Calculated properties

## La0.5Ca0.5Mg2Ni9 [R-3m], random alloy
r2SCAN results
cell volume per atom: 13.2 Å³/atom

## orthorhombic scandium zirconium nitride (Sc3ZrN4) [Cmmm]
r2SCAN results
cell volume per atom: 11.5 Å³/atom

## MnAlxMg1−xGe (x = 0.25) [P4/nmm], randomly mixed alloy
r2SCAN results
cell volume per atom: 17.1 Å³/atom

## ZnxPt1−xO (x = 0.75) [P63mc], randomly mixed alloy
r2SCAN results
remark: The cell didn't keep the structure that is given, since its atoms moved up to 1.2 Å from their sites, so its values are those of a distorted form
cell volume per atom: 12.2 Å³/atom

## GdTixCr1−xO3 (x = 0.75) [Pnma], randomly mixed alloy
r²SCAN+U results
cell volume per atom: 11.7 Å³/atom

## SrxCr1−xO (x = 0.938) [Fm-3m], randomly mixed alloy
r2SCAN results
cell volume per atom: 16.8 Å³/atom

## Ta5Ge1.5Ga1.5 [I4/mcm], randomly mixed alloy
r2SCAN results
cell volume per atom: 16.5 Å³/atom

## tetragonal U3Si2C2 [I4/mmm]
r2SCAN results
cell volume per atom: 17.0 Å³/atom

## Cu2ZnSn0.625Ge0.375S4 [I-4], randomly mixed alloy
r2SCAN results
cell volume per atom: 19.3 Å³/atom

## monoclinic neptunium(IV) bromide [C2/m]
r²SCAN+rVV10 results
cell volume per atom: 33.6 Å³/atom

## Co2Mn0.75Nb0.25Ga [Fm-3m], randomly mixed alloy
r2SCAN results
cell volume per atom: 11.8 Å³/atom

## hexagonal zinc titanium nitride (ZnTi3N2) [P63/mmc]
r2SCAN results
cell volume per atom: 11.9 Å³/atom